Simulation summary

formula	symmetry	system	theory	remark	surface energy [J/m²]
(110)-oriented CoNi4Cu5 surface	C2/m, #12	10.1 Å thick film	r2SCAN meta-GGA	-	2.2
(11-20)-oriented CoPd surface	P-6m2, #187	4.0 Å thick film	DFT (PBEsol)	-	2.2
TiCo2P2	P-3m1	(11-20) surface, 3.6 Å film	r2SCAN meta-GGA	-	1.8
WRu2	I41/amd	(001) surface, 11.7 Å film	r2SCAN meta-GGA	-	3.4
(001)-oriented Ti2NbGe6 surface	C222, #21	13.5 Å thick film	PET-OMAD-S (machine-learned potential)	-	1.6
(100)-oriented potassium difluorodioxoiodate surface	Pca2_1, #29	8.3 Å thick film	vdW-DF	doubtful: it includes the strain energy of another functional's geometry	0.4
(100)-oriented Ti2VC3 surface	I4/mmm, #139	9.0 Å thick film	DFT-LDA	doubtful: it includes the strain energy of another functional's geometry	3.8
(001)-oriented Nb2Mo surface	I4/mmm, #139	9.7 Å thick film	DFT (PBEsol)	-	2.9
(110)-oriented CaBiO2I surface	Cmcm, #63	10.5 Å thick film	r2SCAN+rVV10	-	0.8
(010)-oriented WMoGe4 surface	Cmmm, #65	16.4 Å thick film	DFT-LDA	doubtful: it includes the strain energy of another functional's geometry	1.9
(010)-oriented Ba2InPbP surface	P2_1/m, #11	9.5 Å thick film	DFT (PBEsol)	-	0.6
(010)-oriented Y6C2NTe3 surface	C2/m, #12	5.6 Å thick film	DFT (PBEsol)	-	1.4